Computed values

Compound & System & Method & Remark & Result \\
\hline
initially bare Si(100), with buckled dimers (p(2×2)), after adding 13.5 F per nm² & one impact of a neutral 25 eV Kr atom, incident along the normal, on a line that passes 0.72 Å from F 1.0 Å above the top and 1.81 Å from Si 0.2 Å below the top, slab at 0 K, depths below the host's highest atom, negative above it & r2SCAN molecular dynamics & the total energy wasn't well conserved; one trajectory, not a mean & ΔPE at 583 fs 6.94 eV; ΔPE at 667 fs 6.79 eV \\
fluorinated monoclinic HfO₂(1̄11) with 18.3 × 10¹⁴ F atoms/cm² & one impact of a neutral 25 eV Ar atom, θ = 75°, impact parameters 0.66 Å to F at 1.8 Å above the top and 1.29 Å to F at 1.0 Å above the top, T = 0 K, depth z positive into the slab from the highest host atom, z < 0 above it & r2SCAN molecular dynamics & one trajectory, not a mean & ΔPE at 1.2 fs -0.01 eV; ΔPE at 7.1 fs 0.03 eV; ΔPE at 13 fs 0.14 eV; ΔPE at 18.9 fs 0.24 eV; ΔPE at 24.9 fs 0.19 eV; ΔPE at 30.8 fs 0.09 eV \\
MgO(100) with each replaced O exchanged for 2 Cl, 0.7 per nm², starting from the bare surface & recoil ejection of MgCl from the surface, single trajectory, E_recoil = 15.18 eV, MgCl with its bridging ligands kicked collectively along the outward normal, 4 Mg–O + 3 Cl–Mg bonds to the surface, Mg depth 2.45 Å below the top atom, cell area 1.41 nm², 0 K & r2SCAN molecular dynamics & - & ΔPE at 7.74 fs 0.86 eV; ΔPE at 15.67 fs 2.47 eV; ΔPE at 23.95 fs 4.06 eV; ΔPE at 32.64 fs 5.55 eV; ΔPE at 43.32 fs 7.21 eV; ΔPE at 54.63 fs 8.30 eV \\
monolayer of WSe2 & one impact of a neutral 50 eV Ar atom, incident along the normal, aimed at a point 0.1 Å from the middle of the widest gap between the top atoms, on a line that passes 1.81 Å from Se at the top and 1.94 Å from Se at the top, slab at 0 K, depths below the host's highest atom, negative above it & r2SCAN molecular dynamics & one trajectory, not a mean & ΔPE at 135.6 fs 16.41 eV; ΔPE at 474.7 fs 11.09 eV \\
rearranged form of bare β-Si3N4(0001) & recoil ejection of Si from the surface, kick along the outward normal to the Si atom, which has 3 Si-N bonds to the surface and lies 0.66 Å below the highest atom, 1.50 nm² cell at 0 K, one trajectory after a recoil of 17.81 eV & r2SCAN molecular dynamics & - & ΔPE at 4.96 fs 1.85 eV; ΔPE at 10.27 fs 3.32 eV; ΔPE at 14.92 fs 4.74 eV; ΔPE at 20.92 fs 6.73 eV; ΔPE at 27.77 fs 9.02 eV; ΔPE at 34.46 fs 10.54 eV \\
α-cristobalite SiO2(101) with 4.9 F per nm², then modified (O replaced by 2 F: 3.7 per nm²) & recoil ejection of SiF3 from the surface, kick along the outward normal to the group SiF3 as a whole, which has 1 Si-O bond to the surface and whose Si lies 1.02 Å below the highest atom, 1.63 nm² cell at 0 K, one trajectory after a recoil of 10.96 eV & r2SCAN molecular dynamics & - & ΔPE at 12.14 fs 1.90 eV; ΔPE at 23.99 fs 3.72 eV; ΔPE at 40.5 fs 6.09 eV; ΔPE at 67.09 fs 7.31 eV; ΔPE at 105.9 fs 7.58 eV; ΔPE at 144.9 fs 7.89 eV \\
(110) surface of copper, initially bare, with 8.4 nitrogen atoms added per square nanometer & recoil ejection of N from the surface, one trajectory with 6.308 eV imparted along the outward normal to the topmost atom, N, held to the surface by 4 N-Cu bonds, 0.72 nm² surface cell at 0 K & r2SCAN molecular dynamics & - & ΔPE at 81.39 fs 5.49 eV \\
TiN(111), with a full layer of O in the places of the next N & recoil ejection of N from the surface, 18.31 eV N recoil perpendicular to and away from the surface, site 2.18 Å below the outermost atom, 6 N–Ti surface bonds, cell area 0.93 nm², 0 K, one run & r2SCAN molecular dynamics & - & ΔPE at 3.46 fs 2.34 eV; ΔPE at 7.37 fs 7.09 eV; ΔPE at 11.29 fs 9.16 eV; ΔPE at 16.64 fs 7.95 eV; ΔPE at 22.4 fs 9.21 eV; ΔPE at 28.17 fs 12.37 eV \\
(110) surface of tungsten, initially bare, with 4.7 fluorine atoms added per square nanometer & recoil ejection of WF from the surface, WF kicked as a unit along the outward surface normal, shared ligands included, bound by 10 W-W, 1 W-F and 1 F-W bonds, W 1.52 Å below the topmost atom, 0.85 nm² supercell, T = 0 K, one 11.75 eV recoil trajectory & r2SCAN molecular dynamics & - & ΔPE at 16.11 fs 1.21 eV; ΔPE at 33.52 fs 3.07 eV; ΔPE at 51.32 fs 4.53 eV; ΔPE at 74.58 fs 6.17 eV; ΔPE at 98.11 fs 7.15 eV; ΔPE at 132.54 fs 8.55 eV \\